## Na3GdBr6 (P21/c), (001) surface
r²SCAN+rVV10 results
surface energy: 0.25 J/m2

## aluminium nitride, Na<sub>i</sub>
DFT (r2SCAN) results
volume that one added Na atom takes up: 15.8 Å³
change of the cell's net moment with one Na atom added: 0.00 μB

## Bi<sub>4</sub>As<sub>2</sub>Se<sub>3</sub> (P-3m1)
vdW-DF3-opt2 results
energy of formation: -0.20 eV/atom

## Zr<sub>5</sub>O<sub>2</sub> (C2/c)
r²SCAN+rVV10 results
elongation of the equilibrium shape: 1.05
flatness of the equilibrium shape: 1.02
share of the equilibrium shape on its main form of face: 22 %
mean surface energy of the equilibrium shape: 2.057 J/m²
formation energy of a 5 nm particle: -1.479 eV per atom
sphericity of the equilibrium shape: 0.95

## Ti4N (Cmmm), dilute Ag solute
DFT (r2SCAN) results
heat of solution of Ag: 1.22 eV
heat of solution of Ag at saturation: 1.35 eV
change of volume by one atom of Ag: 0.2 Å³

## Cs<sub>3</sub>In<sub>2</sub>I<sub>7</sub> (C2/m)
r²SCAN+rVV10 results
net moment: 0.00 μB/atom

## MgZrN<sub>2</sub> (I4<sub>1</sub>/amd)
DFT (r2SCAN) results
volume: 11.4 Å³/atom

## GaOsO<sub>4</sub> (I4<sub>1</sub>md)
DFT (r2SCAN) results
shear modulus: 98 GPa
Young's modulus: 260 GPa

## TaRhSn (F-43m)
r²SCAN+rVV10 results
bulk modulus: 186 GPa

## LiAuAl (P-6m2)
DFT (r2SCAN) results
shear modulus: 22 GPa
Young's modulus: 59 GPa

## Cu3Sn (Cmcm)
DFT (r2SCAN) results
net moment: 0.00 μB/atom

## CuAlTeS (I212121), (011) surface, against: CdTe
r²SCAN+rVV10 results
remark: from the mean of two faces 0.6 eV apart
semilocal ionisation energy: 5.32 eV
semilocal electron affinity: 4.17 eV

## Co<sub>4</sub>Cd (I4/m)
DFT (r2SCAN) results
largest atomic moment: 2.02 μB
magnetisation: 1.40 T
size of the spin polarisation at Fermi level: 65 %
lead of parallel spins over the best other order: 68 meV per magnetic atom

## RbPt2Se3 (R-3m)
the study of doping limits (r²SCAN+rVV10, against HSE06's band edges) results
n-type doping limit below the conduction-band bottom: -0.22 eV

## Th<sub>2</sub>C (R-3m)
r²SCAN+rVV10 results
density: 10.64 g/cm³
energy above competing phases: 41 meV/atom
cohesive energy: 7.02 eV/atom
states at Fermi level: 0.74 per eV per atom

## LiCa4B3N6 (Im-3m), (310) surface
DFT (r2SCAN) results
surface energy: 1.43 J/m2

## polar orthorhombic zirconium(IV) oxide, Li<sub>i</sub>
DFT (r2SCAN) results
binding energy of one added Li atom: -1.39 eV
voltage for one added Li atom: -1.39 V
volume that one added Li atom takes up: 7.2 Å³
change of the cell's net moment with one Li atom added: 1 μB

## CrP2 (C2/m), interstitial O
DFT (r2SCAN) results
binding energy of one added O atom: -0.35 eV
volume that one added O atom takes up: 11.9 Å³
change of the cell's net moment with one O atom added: 0.78 μB

## Be4Te3Se (P-4m2), (114) surface
RPBE results
adsorption energy of C by RPBE: 4.39 eV

## DyNi2Si2 (I4/mmm)
DFT (r2SCAN) results
energy of formation: -0.89 eV/atom

## Ti<sub>4</sub>O<sub>5</sub> (I4/m)
DFT (r2SCAN) results
density: 4.97 g/cm³
energy above competing phases: 52 meV/atom
cohesive energy: 6.60 eV/atom
states at Fermi level: 0.35 per eV per atom

## Sr2Cd3Ga (Cm)
DFT (r2SCAN) results
energy of formation: -0.42 eV/atom

## molybdenum triboride (R-3m), (11-23) face
DFT (r2SCAN) results
work function: 4.67 eV

## D019 Fe<sub>3</sub>Ga (P6<sub>3</sub>/mmc)
DFT (r2SCAN) results
energy of formation: -0.09 eV/atom